DFT (PBEsol) predicts that SnGe<sub>3</sub>Si<sub>3</sub> (space group R3m) has a compression modulus of 70 GPa. HSE06 hybrid DFT predicts that CsAlH<sub>2</sub> (space group Cmcm) has an electron band mass of 0.33 m₀. MS0 gives Nb10Mo (space group C2/m) a N(E) within ~0.4 eV of E<sub>F</sub> of 1.274 states/eV per atom. SOGGA gives TaPtSi (space group P2<sub>1</sub>/m) an average volume per atom of 15.0 A^3/atom. DFT (PBEsol) predicts that ordered Mg<sub>0.25</sub>Zn<sub>0.75</sub>MoO<sub>4</sub> (space group C2) has an average volume per atom of 10.8 A^3/atom. HSE06 hybrid DFT gives a (100) slab of TiRu<sub>4</sub>Ge<sub>3</sub> (space group I4/mmm) (8.5 Å film) (remark: doubtful) a N(E) within ~0.2 eV of E<sub>F</sub> of 0.435 states/eV per atom. HSE06 hybrid DFT predicts that a (100) slab of AuAg<sub>2</sub> (space group Immm) (5.7 Å film) has a calculated bandgap energy of 0.00 eV. DFT (PBEsol) predicts that the Sn<sub>Ir</sub> defect in TiIrSi (space group Pnma) (1 in 8) has a substitutional energy of 2.94 eV. r2SCAN meta-GGA gives a neutral In-on-P antisite (next to 3 B) in InB4P5 (space group Cm) (30-atom cell) a mean outward displacement of first-shell atoms from the defect site of 0.280 angstrom and a maximum displacement of a host atom from its unrelaxed position of 0.330 angstrom. HSE06 hybrid DFT gives the S<sub>Se</sub><sup>0</sup> defect (site 3 of 5) in Pb<sub>5</sub>SnSSe<sub>5</sub> (space group P1) (36-atom cell) a calculated widest gap in the density of states around E<sub>F</sub> of 0.682 eV and a calculated energy of the lowest unoccupied state relative to the highest occupied state of 0.682 eV. r2SCAN meta-GGA gives a (100) slab of BaCaZnBi<sub>2</sub> (space group Cmc2<sub>1</sub>) (7.1 Å film) a surface energy σ of 0.64 J m⁻². HSE06+D3(BJ) gives the S<sub>i</sub><sup>0</sup> defect in ordered Hf<sub>0.5</sub>Zr<sub>0.5</sub>S<sub>2</sub> (space group C2/c) (36-atom cell, from the pure elements) (remark: doubtful: it includes the strain energy of another functional's geometry) a formation enthalpy of 0.83 eV. vdW-DF-C09 predicts that Ca<sub>6</sub>RuO<sub>8</sub> (space group Fm-3m) has a N(E) within ~0.4 eV of E<sub>F</sub> of 0.267 states/eV per atom, a spin polarization near the Fermi level of -93.71 % and a largest single-site spin moment (m<sub>max</sub>) of 1.386 μB. r2SCAN meta-GGA predicts that the Zr<sub>Sc</sub> defect in BaScAu (space group P4/nmm) (1 in 8) has a N(E) within ~0.4 eV of E<sub>F</sub> of 1.214 states/eV per atom. r2SCAN meta-GGA predicts that CaMg3Ge8O20 (space group Pm) has a mean interatomic distance between calcium and its 8 nearest neighbouring atoms of 2.417 angstrom and a mean interatomic distance between magnesium and its 8 nearest neighbouring atoms of 2.370 angstrom. LC-ωPBE predicts that KSn<sub>2</sub>Se<sub>2</sub>S<sub>2</sub> (space group P1) (remark: doubtful: it includes the strain energy of another functional's geometry) has an E<sub>mix</sub> (ref. KSn<sub>2</sub>Se<sub>4</sub> and KSn<sub>2</sub>S<sub>4</sub>, both Cm) of 4.251 meV/atom. r2SCAN meta-GGA gives In3BP4 (space group Pmm2) a ρ of 4.604 g/cc, an average distance from each atom to its closest neighbor of 2.275 angstrom, a lattice constant a of 3.888 angstrom, a length of lattice vector b of 7.879 angstrom, a c lattice constant of 5.641 angstrom and a mean interatomic distance between indium and its 4 nearest neighbouring atoms of 2.534 angstrom. AM05 gives a (100) slab of Ti<sub>2</sub>TaSi<sub>2</sub> (space group P4/mbm) (10.0 Å film) (remark: doubtful: it includes the strain energy of another functional's geometry) a surface energy σ of 3.01 J m⁻². HSE06 hybrid DFT gives Ca<sub>5</sub>Au<sub>4</sub>In (space group P4/mmm) (remark: doubtful: it includes the strain energy of another functional's geometry) a formation enthalpy of -0.65 eV/atom. PET-OMat-S (machine-learned potential) gives Ti substituting for Cr in C11b Cr2Al (space group I4/mmm) (1 in 18) a substitutional energy of 0.04 eV. r2SCAN meta-GGA predicts that the Si<sub>Ge</sub> defect in Fe<sub>6</sub>AlGe (space group P4/mmm) (1 in 4) has a substitutional energy of -0.51 eV. HSE06 hybrid DFT gives a (001) slab of Rb (space group I4/mmm) (16.0 Å film) (remark: doubtful: it includes the strain energy of another functional's geometry) a surface energy σ of 0.09 J m⁻². HISS predicts that a (001) slab of Rb<sub>2</sub>VSe<sub>5</sub> (space group C2) (14.8 Å film) (remark: not the ground state; doubtful: this k-mesh is coarse for a metal) has an IP of 4.82 eV. DFT (PBEsol) predicts that a (10-10) slab of Y<sub>3</sub>RhIn<sub>2</sub>Al<sub>3</sub> (space group P-62m) (12.3 Å film) has a N(E) within ~0.2 eV of E<sub>F</sub> of 0.797 states/eV per atom.